Simulation summary

half-Heusler BiNiY, (100) slab, Ni-terminated, with YBi beneath, from the bulk band edges | r2SCAN | ionization potential: 3.71 eV